DFT results

ωB97M-V/SMD//B3LYP-D4 gives the breaking of the Zr-O bond by H3PO4(aq) in zirconium silicate modeled as the cluster Zr(OH)3-OSi(OH)3 (extra explicit waters: 3, etchant: 1 M, path: new group binds to the metal first) (remark: this method missed its lab check; the metal has fewer neighbors than in many solids, so may react far more easily than its film; the metal may hold too few waters; ωB97M-V's barriers on metals are below measured ones; forms with a further bridge, which can be much lower, were left out) a gas-phase electronic contribution to the activation free energy at 25 °C of 91.3 kJ/mol, an implicit solvation contribution to the free energy barrier at 25 °C of -46.0 kJ/mol, a ΔZPE‡ at 25 °C of -0.4 kJ/mol, a thermal enthalpy contribution to the Gibbs free energy of activation at 25 °C of -2.1 kJ/mol and a contribution of the entropy of activation to ΔG‡ at 25 °C (−TΔS‡) of 4.8 kJ/mol.
ωB97M-V/SMD//B3LYP-D4 predicts that the attack of aqueous OH⁻ on the SiGe cluster model SiF3-Si(SiH3)2GeH3 with cleavage of the Si–Si bond (3 added explicit waters, c(etchant) = 1 mol/L, along the associative path) (remark: this method missed its lab check) has a gas-phase electronic contribution to the activation free energy at 25 °C of 52.7 kJ/mol, an implicit solvation contribution to the free energy barrier at 25 °C of -9.1 kJ/mol, a ΔZPE‡ at 25 °C of -1.2 kJ/mol, a thermal enthalpy contribution to the Gibbs free energy of activation at 25 °C of -3.1 kJ/mol and a contribution of the entropy of activation to ΔG‡ at 25 °C (−TΔS‡) of 7.0 kJ/mol.
ωB97M-V/SMD//B3LYP-D4 gives the cleavage of the Ge-H bond of Ge(SiH3)3-H (a cluster model of SiGe) by OH⁻ with N(CH3)4⁺ in aqueous solution (microsolvated by 3 additional H2O, c(preassociated etchant) = 1 mol/L, direct path without an adduct) (remark: this method missed its lab check; rough, as its top isn't a saddle; ωB97M-V's barriers for Ge and SiGe are far above those from measured etch rates) a gas-phase electronic contribution to the activation free energy at 25 °C of 61.3 kJ/mol, an implicit solvation contribution to the free energy barrier at 25 °C of 9.7 kJ/mol, a ΔZPE‡ at 25 °C of -4.4 kJ/mol, a thermal enthalpy contribution to the Gibbs free energy of activation at 25 °C of 2.7 kJ/mol and a contribution of the entropy of activation to ΔG‡ at 25 °C (−TΔS‡) of 48.3 kJ/mol.
ωB97M-V/SMD//B3LYP-D4 gives the In(OH)2(H2O)-OSi(OH)3 + HF2⁻ reaction in water (In–O bond breaking, In silicate cluster model) (extra explicit waters: 3, etchant: 1 M, path: new group binds to the metal first) (remark: this method missed its lab check; the metal has fewer neighbors than in many solids, so may react far more easily than its film; the metal may hold too few waters; ωB97M-V's barriers on metals are below measured ones; forms with a further bridge, which can be much lower, were left out) a gas-phase electronic contribution to the activation free energy at 25 °C of 14.9 kJ/mol, an implicit solvation contribution to the free energy barrier at 25 °C of 21.4 kJ/mol, a ΔZPE‡ at 25 °C of -2.9 kJ/mol, a thermal enthalpy contribution to the Gibbs free energy of activation at 25 °C of -2.4 kJ/mol and a contribution of the entropy of activation to ΔG‡ at 25 °C (−TΔS‡) of 4.3 kJ/mol.
ωB97M-V/SMD//B3LYP-D4 gives Si-H bond cleavage in Si(GeH3)3-H (SiGe cluster model) by aqueous NH2O⁻ (3 added explicit waters, c(etchant) = 1 mol/L, along the associative path) (remark: this method missed its lab check) a gas-phase electronic contribution to the activation free energy at 25 °C of 3.6 kJ/mol, an implicit solvation contribution to the free energy barrier at 25 °C of 28.0 kJ/mol, a ΔZPE‡ at 25 °C of -6.6 kJ/mol, a thermal enthalpy contribution to the Gibbs free energy of activation at 25 °C of 3.7 kJ/mol and a contribution of the entropy of activation to ΔG‡ at 25 °C (−TΔS‡) of 47.1 kJ/mol.
ωB97M-V/SMD//B3LYP-D4 predicts that Si–Si scission by aqueous HF/H3O⁺ in SiH(OH)2-SiH3 (Si cluster model) (reactants plus 3 explicit H2O, preformed etchant complex conc. 1 M, associative mechanism) (remark: this method missed its lab check) has a gas-phase electronic contribution to the activation free energy at 25 °C of 119.8 kJ/mol, an implicit solvation contribution to the free energy barrier at 25 °C of -95.3 kJ/mol, a ΔZPE‡ at 25 °C of 20.2 kJ/mol, a thermal enthalpy contribution to the Gibbs free energy of activation at 25 °C of -0.7 kJ/mol and a contribution of the entropy of activation to ΔG‡ at 25 °C (−TΔS‡) of 53.4 kJ/mol.
ωB97M-V/SMD//B3LYP-D4 predicts that the aqueous cleavage of the Ge-Ge bond of GeH2(GeH3)-GeH3 (a cluster model of germanium) by water (4 further explicit waters, in pure water, direct path with no adduct) (remark: this method missed its lab check; ωB97M-V's barriers for Ge and SiGe are far above those from measured etch rates) has a gas-phase electronic contribution to the activation free energy at 25 °C of 185.4 kJ/mol, an implicit solvation contribution to the free energy barrier at 25 °C of -61.4 kJ/mol, a ΔZPE‡ at 25 °C of -1.7 kJ/mol, a thermal enthalpy contribution to the Gibbs free energy of activation at 25 °C of -0.3 kJ/mol and a contribution of the entropy of activation to ΔG‡ at 25 °C (−TΔS‡) of 49.7 kJ/mol.
ωB97M-V/SMD//B3LYP-D4 predicts that Si-N bond scission by aqueous HF in Si(NH2)2(OH)-NHSiH3 (a model cluster for Si3N4) (no additional explicit H2O molecules, 1 mol/L etchant, associative route) (remark: this method missed its lab check; probably overstates the barrier, as another protonated group would leave first; ωB97M-V's Si-N barriers are far below those from measured etch rates) has a gas-phase electronic contribution to the activation free energy at 25 °C of 141.6 kJ/mol, an implicit solvation contribution to the free energy barrier at 25 °C of -15.4 kJ/mol, a ΔZPE‡ at 25 °C of -10.0 kJ/mol, a thermal enthalpy contribution to the Gibbs free energy of activation at 25 °C of -1.5 kJ/mol and a contribution of the entropy of activation to ΔG‡ at 25 °C (−TΔS‡) of 1.9 kJ/mol.
ωB97M-V/SMD//B3LYP-D4 predicts that the aqueous cleavage of the Si-Si bond of SiH(OSiH3)(SiH3)-SiH3 (a cluster model of silicon's native oxide) by water (helped by NH3) (3 further explicit waters, etchant at 1 mol/L, associative path) (remark: this method missed its lab check) has a gas-phase electronic contribution to the activation free energy at 25 °C of 61.0 kJ/mol, an implicit solvation contribution to the free energy barrier at 25 °C of -79.1 kJ/mol, a ΔZPE‡ at 25 °C of 11.2 kJ/mol, a thermal enthalpy contribution to the Gibbs free energy of activation at 25 °C of -2.0 kJ/mol and a contribution of the entropy of activation to ΔG‡ at 25 °C (−TΔS‡) of 60.8 kJ/mol.
ωB97M-V/SMD//B3LYP-D4 predicts that the wet-etch step in which aqueous F⁻ breaks the Mo-O bond of the MoO3 cluster model MoO2(OH)-OMoO2OH (extra explicit waters: 2, etchant: 1 M, path: new group binds to the metal first) (remark: this method missed its lab check; the metal has fewer neighbors than in many solids, so may react far more easily than its film; the metal may hold too few waters; ωB97M-V's barriers on metals are below measured ones; forms with a further bridge, which can be much lower, were left out) has a gas-phase electronic contribution to the activation free energy at 25 °C of 43.2 kJ/mol, an implicit solvation contribution to the free energy barrier at 25 °C of 18.5 kJ/mol, a ΔZPE‡ at 25 °C of -16.4 kJ/mol, a thermal enthalpy contribution to the Gibbs free energy of activation at 25 °C of -1.8 kJ/mol and a contribution of the entropy of activation to ΔG‡ at 25 °C (−TΔS‡) of 2.6 kJ/mol.
ωB97M-V/SMD//B3LYP-D4 predicts that the aqueous cleavage of the In-N bond of In(OH)2(H2O)-NH2 (a cluster model of InN) by HCl (3 further explicit waters, etchant at 1 mol/L, its parts already together, a path on which the metal first binds the new group) (remark: this method missed its lab check; the metal has fewer neighbors than in many solids, so may react far more easily than its film; the metal may hold too few waters; ωB97M-V's barriers on metals are below measured ones) has a gas-phase electronic contribution to the activation free energy at 25 °C of 40.5 kJ/mol, an implicit solvation contribution to the free energy barrier at 25 °C of 8.4 kJ/mol, a ΔZPE‡ at 25 °C of -1.7 kJ/mol, a thermal enthalpy contribution to the Gibbs free energy of activation at 25 °C of -1.1 kJ/mol and a contribution of the entropy of activation to ΔG‡ at 25 °C (−TΔS‡) of 3.9 kJ/mol.
ωB97M-V/SMD//B3LYP-D4 gives the aqueous cleavage of the Ge-Ge bond of GeH-Ge at a corner of a ten-atom cage cut from germanium and capped with H, as on a (111) face (a cluster model of germanium) by water (3 additional explicit water molecules, pure water, direct pathway without an adduct) (remark: this method missed its lab check; rough, as its top isn't a saddle; ωB97M-V's barriers for Ge and SiGe are far above those from measured etch rates) a gas-phase electronic contribution to the activation free energy at 25 °C of 202.0 kJ/mol, an implicit solvation contribution to the free energy barrier at 25 °C of -86.8 kJ/mol, a ΔZPE‡ at 25 °C of 1.4 kJ/mol, a thermal enthalpy contribution to the Gibbs free energy of activation at 25 °C of 1.2 kJ/mol and a contribution of the entropy of activation to ΔG‡ at 25 °C (−TΔS‡) of 44.2 kJ/mol.
ωB97M-V/SMD//B3LYP-D4 predicts that the aqueous cleavage of the Si-Si bond of SiH(OSiH3)2-SiH3 (a cluster model of silicon's native oxide) by HF2⁻ with NH4⁺ (reactants plus 3 explicit H2O, preformed etchant complex conc. 1 M, associative mechanism) (remark: this method missed its lab check; B3LYP-D4 and ωB97M-V disagree, so the saddle may be misplaced) has a gas-phase electronic contribution to the activation free energy at 25 °C of 19.0 kJ/mol, an implicit solvation contribution to the free energy barrier at 25 °C of -9.5 kJ/mol, a ΔZPE‡ at 25 °C of 6.2 kJ/mol, a thermal enthalpy contribution to the Gibbs free energy of activation at 25 °C of 0.1 kJ/mol and a contribution of the entropy of activation to ΔG‡ at 25 °C (−TΔS‡) of 57.1 kJ/mol.
ωB97M-V/SMD//B3LYP-D4 gives Si–N bond cleavage by aqueous HF2⁻ in the silicon nitride cluster model SiF3-N(SiH3)2 (6 added explicit waters, c(etchant) = 1 mol/L, along the associative path) (remark: this method missed its lab check; rough, as its top isn't a saddle; ωB97M-V's Si-N barriers are far below those from measured etch rates) a gas-phase electronic contribution to the activation free energy at 25 °C of -9.3 kJ/mol, an implicit solvation contribution to the free energy barrier at 25 °C of -4.0 kJ/mol, a ΔZPE‡ at 25 °C of -0.3 kJ/mol, a thermal enthalpy contribution to the Gibbs free energy of activation at 25 °C of 3.7 kJ/mol and a contribution of the entropy of activation to ΔG‡ at 25 °C (−TΔS‡) of 48.1 kJ/mol.
ωB97M-V/SMD//B3LYP-D4 gives the aqueous cleavage of the Si-N bond of Si(NH2)F2-NHSiH3 (a cluster model of silicon nitride) by H2PO4⁻ (3 further explicit waters, etchant at 1 mol/L, associative path) (remark: this method missed its lab check; probably overstates the barrier, as another protonated group would leave first; ωB97M-V's Si-N barriers are far below those from measured etch rates) a gas-phase electronic contribution to the activation free energy at 25 °C of 37.3 kJ/mol, an implicit solvation contribution to the free energy barrier at 25 °C of -3.9 kJ/mol, a ΔZPE‡ at 25 °C of -1.9 kJ/mol, a thermal enthalpy contribution to the Gibbs free energy of activation at 25 °C of -1.5 kJ/mol and a contribution of the entropy of activation to ΔG‡ at 25 °C (−TΔS‡) of 3.3 kJ/mol.
ωB97M-V/SMD//B3LYP-D4 predicts that the aqueous oxidation of the Si-Si bond of SiH3-SiH3 (a cluster model of silicon) by HO2⁻ (no further explicit waters, etchant at 1 mol/L, multistep oxidation) (remark: this method missed its lab check; with so few waters the barrier may be far off) has a gas-phase electronic contribution to the activation free energy at 25 °C of -47.7 kJ/mol, an implicit solvation contribution to the free energy barrier at 25 °C of 40.7 kJ/mol, a ΔZPE‡ at 25 °C of 4.3 kJ/mol, a thermal enthalpy contribution to the Gibbs free energy of activation at 25 °C of 1.5 kJ/mol and a contribution of the entropy of activation to ΔG‡ at 25 °C (−TΔS‡) of 31.3 kJ/mol.
ωB97M-V/SMD//B3LYP-D4 predicts that aqueous-phase scission of the indium–phosphorus bond in In(OH)2(H2O)-PH2 (a molecular model for InP) by HF (extra explicit waters: 2, etchant: 1 M, path: new group binds to the metal first) (remark: this method missed its lab check; the metal has fewer neighbors than in many solids, so may react far more easily than its film; the metal may hold too few waters; ωB97M-V's barriers on metals are below measured ones) has a gas-phase electronic contribution to the activation free energy at 25 °C of 149.2 kJ/mol, an implicit solvation contribution to the free energy barrier at 25 °C of -42.3 kJ/mol, a ΔZPE‡ at 25 °C of -13.8 kJ/mol, a thermal enthalpy contribution to the Gibbs free energy of activation at 25 °C of -1.6 kJ/mol and a contribution of the entropy of activation to ΔG‡ at 25 °C (−TΔS‡) of 4.2 kJ/mol.
ωB97M-V/SMD//B3LYP-D4 predicts that aqueous Nb-O scission with OH⁻ as the etching species (NbO(OH)2-ONbO(OH)2 cluster for Nb2O5) (3 more waters included explicitly, 1 mol dm⁻³ etchant, proceeds by hydrolysis) (remark: this method missed its lab check; rough, as its top isn't a saddle; the metal has fewer neighbors than in many solids, so may react far more easily than its film; the metal may hold too few waters; ωB97M-V's barriers on metals are below measured ones; forms with a further bridge, which can be much lower, were left out) has a gas-phase electronic contribution to the activation free energy at 25 °C of 46.1 kJ/mol, an implicit solvation contribution to the free energy barrier at 25 °C of -10.0 kJ/mol, a ΔZPE‡ at 25 °C of -7.8 kJ/mol, a thermal enthalpy contribution to the Gibbs free energy of activation at 25 °C of 2.2 kJ/mol and a contribution of the entropy of activation to ΔG‡ at 25 °C (−TΔS‡) of -5.6 kJ/mol.
ωB97M-V/SMD//B3LYP-D4 predicts that HF2⁻-induced Si–O bond scission in Si(CH3)(OH)2–OSiH3 (low-k OSG cluster model) in aqueous solution (4 added explicit waters, c(etchant) = 1 mol/L, along the associative path) (remark: this method missed its lab check) has a gas-phase electronic contribution to the activation free energy at 25 °C of -60.4 kJ/mol, an implicit solvation contribution to the free energy barrier at 25 °C of 50.2 kJ/mol, a ΔZPE‡ at 25 °C of 9.2 kJ/mol, a thermal enthalpy contribution to the Gibbs free energy of activation at 25 °C of -4.4 kJ/mol and a contribution of the entropy of activation to ΔG‡ at 25 °C (−TΔS‡) of 62.7 kJ/mol.
ωB97M-V/SMD//B3LYP-D4 predicts that water attack on cluster-modeled In2O3 (InCl2(H2O)-OIn(OH)2(H2O)) with In-O bond rupture in aqueous solution (model with 3 extra explicit waters, bond hydrolysis in pure water) (remark: this method missed its lab check; the metal has fewer neighbors than in many solids, so may react far more easily than its film; the metal may hold too few waters; ωB97M-V's barriers on metals are below measured ones; forms with a further bridge, which can be much lower, were left out) has a gas-phase electronic contribution to the activation free energy at 25 °C of 65.4 kJ/mol, an implicit solvation contribution to the free energy barrier at 25 °C of -18.3 kJ/mol, a ΔZPE‡ at 25 °C of -7.8 kJ/mol, a thermal enthalpy contribution to the Gibbs free energy of activation at 25 °C of 0.6 kJ/mol and a contribution of the entropy of activation to ΔG‡ at 25 °C (−TΔS‡) of -2.1 kJ/mol.
ωB97M-V/SMD//B3LYP-D4 gives neutral Si–N hydrolysis of Si(NH2)3-NH2 (Si3N4 cluster model) in water (associative pathway in pure water, 4 extra explicit H2O) (remark: this method missed its lab check; ωB97M-V's Si-N barriers are far below those from measured etch rates) a gas-phase electronic contribution to the activation free energy at 25 °C of 34.4 kJ/mol, an implicit solvation contribution to the free energy barrier at 25 °C of -16.8 kJ/mol, a ΔZPE‡ at 25 °C of 9.4 kJ/mol, a thermal enthalpy contribution to the Gibbs free energy of activation at 25 °C of -3.1 kJ/mol and a contribution of the entropy of activation to ΔG‡ at 25 °C (−TΔS‡) of 51.7 kJ/mol.
ωB97M-V/SMD//B3LYP-D4 gives silicon nitride Si-N scission by HF2⁻ with NH4⁺ (aqueous, cluster model Si(NHSiH3)(NH2)2-NHSiH3) (reactants plus 3 explicit H2O, preformed etchant complex conc. 1 M, associative mechanism) (remark: this method missed its lab check; probably overstates the barrier, as another protonated group would leave first; ωB97M-V's Si-N barriers are far below those from measured etch rates) a gas-phase electronic contribution to the activation free energy at 25 °C of 51.3 kJ/mol, an implicit solvation contribution to the free energy barrier at 25 °C of 4.7 kJ/mol, a ΔZPE‡ at 25 °C of -8.8 kJ/mol, a thermal enthalpy contribution to the Gibbs free energy of activation at 25 °C of 0.4 kJ/mol and a contribution of the entropy of activation to ΔG‡ at 25 °C (−TΔS‡) of -1.4 kJ/mol.
ωB97M-V/SMD//B3LYP-D4 gives the aqueous cleavage of the Si-O bond of Si(OSiH3)F2-OSiH3 (a cluster model of SiO2) by H3PO4 (no further explicit waters, etchant at 1 mol/L, associative path) (remark: this method missed its lab check) a gas-phase electronic contribution to the activation free energy at 25 °C of 1.0 kJ/mol, an implicit solvation contribution to the free energy barrier at 25 °C of 4.9 kJ/mol, a ΔZPE‡ at 25 °C of -1.2 kJ/mol, a thermal enthalpy contribution to the Gibbs free energy of activation at 25 °C of -3.1 kJ/mol and a contribution of the entropy of activation to ΔG‡ at 25 °C (−TΔS‡) of 61.2 kJ/mol.
ωB97M-V/SMD//B3LYP-D4 gives the aqueous cleavage of the Ti-O bond of Ti(OH)F2-OTi(OH)3 (a cluster model of TiO2) by OH⁻ (3 further explicit waters, etchant at 1 mol/L, hydrolysis) (remark: this method missed its lab check; the metal has fewer neighbors than in many solids, so may react far more easily than its film; the metal may hold too few waters; ωB97M-V's barriers on metals are below measured ones; forms with a further bridge, which can be much lower, were left out) a gas-phase electronic contribution to the activation free energy at 25 °C of 87.9 kJ/mol, an implicit solvation contribution to the free energy barrier at 25 °C of -54.4 kJ/mol, a ΔZPE‡ at 25 °C of 0.1 kJ/mol, a thermal enthalpy contribution to the Gibbs free energy of activation at 25 °C of -2.6 kJ/mol and a contribution of the entropy of activation to ΔG‡ at 25 °C (−TΔS‡) of 6.3 kJ/mol.